DFT results

Calculations on MgGaF5 (space group C2/c, monoclinic) ((100) biaxial strain, ε = -2.4%) with DFT-r2SCAN yield an average volume per atom of 11.2 A^3/atom.